First-principles data

bare cubic TaN(100), distorted, surface N atom (bonded to 5 Ta, and to Mo of the adsorbate; 0.6 Å below the adsorbate-free surface's top heavy atom) beside reacted MoOCl4 (split into Cl4Mo (on N and Ta) and O (on Ta)), coverage 0.65 per nm² / r2SCAN+rVV10 (remark: the thin slab distorts; the surface is metastable, as it has a lower form; other products may be lower) / minimum N–Ta bond length 2.17 angstrom / d_max(N–Ta) 2.25 angstrom / substrate–adsorbate bond distance d(N–Mo) 2.19 angstrom